Formula, Space group, Case, Theory, Result, experiment
monoclinic ordered BeGe0.5Si0.5N2, P21, -, DFT (r2SCAN), atomic volume 8.8 Å^3/atom, -
orthorhombic Fe2Ga3N5, Cmc21, temperature: 300, DFT (r2SCAN), 4ph scattering rate Γ_4ph normalised by the total rate for heat-carrying modes at 300 K (BTE with r2SCAN force constants) 14.3 %; thermal-conductivity-weighted median phonon mean free path at 300 K from r2SCAN BTE calculations 229.7 nm, -
trigonal CaAl4Ti5N10, P3m1, -, DFT (r2SCAN), calculated electronic band gap 0.00 eV, -
rhombohedral silicon sesquitelluride, R-3m, -, vdW-DF-cx, formation energy 0.03 eV per atom, Si2Te3 (P-31c): formation enthalpy = -18.6 kcal/mol (298 K)
Ca2Ru2O7, Ima2, -, derived from displacements and Berry phases for the dielectric response (r²SCAN), mean infrared-active phonon frequency 159 1/cm, -
double perovskite lanthanum zinc titanate, -, -, hybrid DFT (HSE06), magnetic moment 0.00 μB per atom, -
hexagonal molybdenum dinitride, P-6m2, -, hybrid DFT (HSE06), atomic volume 9.2 Å^3/atom, -
trigonal thallous triiodide, P-3c1, "gap: HSE06, wavelength: 589, thickness: 500", r²SCAN with independent particles and HSE06's gap, spread of the absorption onset energy E_onset between polarisations 0.04 eV; abs. coeff. (589 nm) 2.07 per μm; maximum theoretical power conversion efficiency (PCE) of a solar absorber layer 500 nm thick 20.6 %; ε_∞ (IPA) 7.52, -